Computed values

formula & symmetry & case & method & remark & result \\
\hline
tetragonal Al$_2$AsSb & P-4m2 & +1.2% biaxial strain parallel to (001) & SCAN+rVV10 & - & energy relative to the unstrained cell 2.351 meV/atom; mean in-plane stress, positive in tension 1.180 GPa \\
AuSn & P21/m & - & r2SCAN+rVV10 & - & density of states within about 0.2 eV of the Fermi level 0.410 states/eV per atom; mean Fermi velocity 10.36 10⁵ m/s \\
hexagonal Ta$_5$VN$_6$ & P-6 & - & r²SCAN & doubtful & resistivity from phonons at 300 K (in the basal plane) 36.82 μΩ cm; resistivity from phonons at 300 K (along c) 39.93 μΩ cm; electron-phonon coupling constant λ 0.108; electrons' mean free path at 300 K 18.83 nm \\
orthorhombic ScIn$_2$AlN$_4$ & Pmm2 & - & SevenNet-0 (machine-learned potential) & - & volume 11.7 Å³/atom \\
Cl6 Li1 Rb2 Sb1 & #225 & - & PBEsol & - & formation energy -1.57 eV/atom \\
LaLuY2O6 & Pm & +1% uniaxial strain along [100] & r²SCAN & - & calculated smallest direct gap 4.518 eV \\
ZrNiSn & P63mc & - & LAK & - & formation energy -0.52 eV/atom \\
MgAl$_2$O$_4$ spinel & - & - & PBEsol+D3(BJ) & - & calculated smallest direct gap 5.315 eV \\
RbCa4P2As & P4/mmm & - & LDA & - & electron effective mass 0.49 m_e \\
hexagonal ZrTiGe & P-62m & - & PBEsol & - & resistivity at 300 K 36.9 μΩ cm \\
monoclinic Rb$_2$CaThO$_4$ & P2/m & +1.2% biaxial strain parallel to (010) & r²SCAN & - & volume 18.8 Å³/atom \\
monoclinic CdZn$_4$Al$_2$ & C2/m & - & HSE06 & doubtful: it includes the strain energy of another functional's geometry & formation energy 0.11 eV/atom \\
Nb5Pb & Cmmm & - & WC & - & density of states within about 0.2 eV of the Fermi level 0.874 states/eV per atom \\
cubic TaZrMo$_4$ & F-43m & - & HSE06 & - & Poisson's ratio (Hill average) 0.353; longitudinal speed of sound in a polycrystal 5.662 km/s; transverse speed of sound in a polycrystal 2.699 km/s; elastic Debye temperature 348.9 K \\
monoclinic Li$_3$AsSe$_3$S & Cm & - & r²SCAN & doubtful & electron effective mass 0.98 m_e \\
orthorhombic BaSrCdAs$_2$ & Cmc2$_1$ & - & PET-OMAD-S (machine-learned potential) & - & formation energy -0.98 eV/atom \\
monoclinic CdSbBr & P2$_1$/m & keeping the CdSbI lattice & rVV10 & doubtful: differences from other cells or methods may come from unequal k-meshes, smearings or other settings & lowest optical phonon at the zone centre (negative if imaginary) 12.59 cm⁻¹ \\
orthorhombic Hf$_2$VCN$_2$ & Imm2 & keeping the Hf$_2$TiCN$_2$ lattice & WC & - & density of states within about 0.2 eV of the Fermi level 0.492 states/eV per atom \\
tetragonal Au$_3$ZnGa$_2$ & P4/mmm & - & optB88-vdW & - & density of states within about 0.2 eV of the Fermi level 0.272 states/eV per atom \\
tetragonal V$_3$Ag$_2$ & I4/mmm & - & r2SCAN+SOC & - & volume 14.9 Å³/atom \\
monoclinic W$_2$SnS$_3$Se$_3$ & Cm & - & HSE06+D3(BJ) & - & calculated band gap 0.80 eV \\
orthorhombic MnCo$_2$Sn$_3$ & Cmmm & +1% biaxial strain parallel to (100) & HSE06 & doubtful: it relaxed to a cell whose proportions differ from the given one's by over 8% & magnetic moment 1.22 μB/atom \\
tetragonal ScIrCoIn & I-4m2 & - & HSE06 & - & volume 15.7 Å³/atom \\
ZrTiSnTe6 & P3m1 & - & HSE06+D3(BJ) & - & density of states within about 0.2 eV of the Fermi level 0.234 states/eV per atom \\